DFT results

formula, system, method, result
SiH3 adsorbed on bare Cu(111), "coverage 1.14 per nm², intact", rev-vdW-DF2, shortest bond length between an Si atom of the adsorbate and an Cu atom of the surface 2.43 Å
atomic Si adsorbed on Al-terminated θ-CuAl2(001), -, rev-vdW-DF2, closest Si(ads)–Cu(surf) contact 2.47 Å; closest Si(ads)–Al(surf) contact 2.57 Å